Simulation summary

* amorphous InGaZnO$_{4}$, In atom (neighbours O at 2.06, 2.08, 2.15 and 2.27 Å; nearest metal Ga at 3.08 Å; 1.99 Å from the defect) with the most spin in its sphere at an O vacancy (charge +1; the missing O was bonded to 2 In, 1 Ga and 1 Zn; nearest metals In at 2.0 Å, Zn at 2.2 Å, Ga at 2.3 Å, In at 2.8 Å and Zn at 3.2 Å): r2SCAN meta-GGA (remark: not checked against measurements; a learned potential made the glass; it may ionize in a larger cell; this method's Ga and In couplings were 30 to 70% too small in two measured radicals; the isotropic part lacks core polarization; this form is never the stable one in HSE06) isotropic ¹¹⁵In hyperfine coupling 3032 MHz, principal ¹¹⁵In hyperfine value (smallest in size) 2963 MHz, principal ¹¹⁵In hyperfine value (middle in size) 2966 MHz, principal ¹¹⁵In hyperfine value (largest in size) 3165 MHz
* HfO$_{2}$ in Pca2$_{1}$, La$_\text{Hf}$ defect: r2SCAN with HSE06 band edges + a polaron self-interaction correction (remark: less sure for a partly filled d or f shell; a charge may not be stable; the host's gap may be too narrow; this method missed its lab check) transition level above valence band (0/-1) 0.81 eV, transition level below conduction band (0/-1) 5.27 eV
* C–H bond scission in C5H6* to give C5H5* and H* on Ru(10-11): RPBE//rev-vdW-DF2 activation barrier from the adsorbed reactant 0.33 eV, energy of the transition state relative to the gas-phase reactant -0.74 eV
* methyl-terminated amorphous SiO$_{2}$ with residual OH (2.8 Si-CH$_{3}$ and 1.4 OH per nm²), a model of SiOCH, TiCl4 adsorbed, 1.45 nm² surface unit cell: ωB97M-V//r2SCAN+rVV10 (remark: not checked against measurements; one patch of a glass that a learned potential made; the slab may have a lower form) molecular adsorption energy (negative if bound) -0.62 eV
* diamond cubic Si, Au$_\text{Si}$ defect, total magnetization (μB): 1 for q = 0, 0 for q = -1: DD-r2SCAN (remark: the spin is unsure; the carrier changes its orbital on the way; from an extrapolated curve; such barriers missed their lab check, and real ones can be far lower) classical capture barrier from the configuration-coordinate curves (electron capture at charge 0) 0.39 eV, classical capture barrier from the configuration-coordinate curves (hole capture at charge -1) 0.47 eV